Calculated properties

r²SCAN+rVV10 run on AlN with 8.33% cation-site Lu doping in the layered-hexagonal (h-BN-type) phase, layers held planar, epitaxial constraint: wurtzite-phase (0001), biaxial strain -1%, single quasirandom configuration, Al44Lu4N48 (remark: not checked against measurements) finished: lattice parameter a = 3.125 Å, lattice parameter c = 4.535 Å
r²SCAN-D4//ωB97X-D3(BJ) run on the gas-phase dissociative electron attachment e⁻ + AsH2(OiPr) → AsH(OiPr) + H⁻ (remark: not checked against measurements) finished: thermochemical threshold at 0 K = 2.15 eV
DFT-r2SCAN run on Si (elemental silicon), boron interstitial (B_{i}), in the q = +1 charge state finished: d_NN(B–Si) = 2.02 Å, B–Si stretching force constant for the nearest Si atom = 8.4 eV/Å², distance between B and its 2nd closest neighboring Si atom = 2.09 Å, B–Si stretching force constant for the 2nd nearest Si atom = 6.1 eV/Å², boron–silicon separation for the 3rd to 5th closest neighbouring silicon atoms = 2.25 Å, B–Si bond-stretching force constant k (3rd–5th closest Si atoms) = 2.2 eV/Å²
optB88-vdW//r²SCAN+rVV10 run on bare W(110), reaction [CH3O3S]* + MoCl5 → Cl* + [CH3O3S]MoCl4* at a full inhibitor layer of methanesulfonic acid (bound by MeSO3H → CH3SO3* + ½ H2; 6.1 per nm²), less one molecule per cell,, 1.48 nm² cell (remark: not checked against measurements; the reference layer relaxed to a lower form) finished: transition-state energy relative to the separated reactants = 0.02 eV, ΔE‡ (from the adsorbed state) = 2.16 eV, final-state energy with products adsorbed, relative to reactants at infinite separation = -0.46 eV
r²SCAN+rVV10 run on polar orthorhombic (Pca21) ZrO2 with Bi on 12.5% of the cation sites and compensating vacancies on 3.12% of the O sites, σ = 0, single SQS configuration, Zr28Bi4O62 finished: ⟨Z*⟩ of Bi = 4.58 e, ⟨Z*⟩ of Zr = 5.40 e, ⟨Z*⟩ of O = -2.73 e
HSE06 on r²SCAN geometries run on amorphous InGaZnO4 (a-InGaZnO4), In atom (bonded to 5 O; 3.49 Å from the defect) at interstitial H (charge -1; as H on metal; nearest metals Zn at 1.7 Å, Zn at 1.7 Å, Ga at 2.8 Å, Zn at 3.4 Å and Ga at 3.5 Å) (remark: such values missed their lab check, which had only other elements; a learned potential made the glass; usually not the lowest form at this charge; includes a lasting rearrangement of the glass) finished: ¹¹⁵In nuclear quadrupole coupling constant (C_Q) = 282 MHz
DFT-r2SCAN run on Hf0.5Zr0.5O2:Mg (3.12 cat%) in the monoclinic P21/c phase with compensating V_O on 1.56% of sites, 0% biaxial strain relative to the polar phase's (111) plane, lowest-energy orientation for this phase, one Zr16Hf15MgO63 SQS cell (remark: not checked against measurements; the monoclinic phase is strongly distorted) finished: total energy relative to the ferroelectric orthorhombic (Pca2_1) film = 28.6 meV per formula unit
HSE06+rVV10 on r²SCAN+rVV10 geometries run on lone Na atom on a substrate-free pristine 1H-MoSe2 single layer (remark: not checked against measurements) finished: energy barrier for passing through the monolayer from the landing site = 5.53 eV
RPBE-D3//r²SCAN+rVV10 run on EtOH adsorbed on Si0.5Ge0.5(100)-(2×1), with one Cl on each dimer atom, coverage 0.82 per nm², intact (remark: not checked against measurements; one random arrangement of the alloy) finished: adsorption energy (negative if bound) = -0.24 eV
r²SCAN+rVV10//rev-vdW-DF2 run on the reaction CH3CH2OH* → CH3CHOH* + H* on Ru(0001) precovered with 1.3 PhEt per nm², 1.59 nm² cell, PhEt: ethylbenzene (remark: not checked against measurements) finished: ΔE_r (each adsorbed species calculated separately) = -0.21 eV
transition-state theory with Eckart tunneling on r²SCAN-D4//ωB97X-D3(BJ) run on gas-phase abstraction Ni(acac)2 + OH → Ni(CH3C(O)CHC(CH2)O)(acac) + H2O, acac: acetylacetonate (remark: not checked against measurements; a ground state's spin is unsure) finished: log10 rate constant (cm3 molecule-1 s-1, 100 °C, high-P limit) = -10.5, log10 rate constant (cm3 molecule-1 s-1, 200 °C, high-P limit) = -11.2, log10 rate constant (cm3 molecule-1 s-1, 300 °C, high-P limit) = -11.5, log10 rate constant (cm3 molecule-1 s-1, 400 °C, high-P limit) = -11.8
RPBE//r²SCAN+rVV10 run on 5-fold site of α-AlF3(01-12), reaction Al(CH3)3* → Al vacancy + Al(CH3)3(g) at a top Al atom (originally bonded to 5 F), surface area of 1.92 nm² per cell (remark: not checked against measurements; a state may be metastable; includes a rearrangement of the surface) finished: E_des(etch product) = 0.51 eV
B2GP-PLYP-D3(BJ)//ωB97X-D3(BJ) run on gaseous IrCp(SMe2), name: (cyclopentadienyl)(dimethyl sulfide)iridium (remark: a ground state's spin is unsure) finished: ΔE(singlet → triplet) excluding zero-point energy = 0.30 eV
ωB97M-V/SMD//B3LYP-D4 run on Ge–Ge bond scission in the Ge model cluster Ge(GeH3)2F–GeH3 by F⁻(aq), 3 additional explicit water molecules, 1 M etchant, associative mechanism (remark: this method missed its lab check) finished: G_rel of the reactant complex (RC) at 25 °C, with the infinitely separated reactants set to zero = 33.8 kJ/mol, Gibbs free energy at 25 °C of adduct intermediate Int1 referenced to the infinitely separated reactants = 12.3 kJ/mol, G_rel of intermediate 2 after bond scission and attachment of a new group to the center (25 °C, reference: separated reactants) = 111.6 kJ/mol, ΔG(TS3, H transfer) vs. separated reactants at 25 °C = 131.0 kJ/mol, ΔG_PC relative to isolated reactants (T = 25 °C) = 23.0 kJ/mol
HSE06-D3(BJ)//r²SCAN+rVV10 run on m-HfO2(-111) fluorinated to 18.3 F per nm², ligand transfer F* + TiCl4 → Cl* + TiFCl3, which hands Cl to a top Hf atom (originally bonded to 5 F and 3 O; already with 1 Cl in place of as many F), surface area of 1.31 nm² per cell (remark: not checked against measurements; the ligand ends on another atom; the starting surface has a lower form; the surface is metastable, as it has a lower form) finished: energy change of reaction, separated reactants to products after desorption = -0.01 eV, desorption energy of the product molecule = 0.34 eV
PBE0-D3(BJ)//ωB97X-D3(BJ) run on the gas-phase ion-pair formation e⁻ + Ti(NMe2)2(OH) → Ti(NMe2)2⁺ + OH⁻ + e⁻ (remark: not checked against measurements) finished: thermochemical threshold at 0 K = 9.25 eV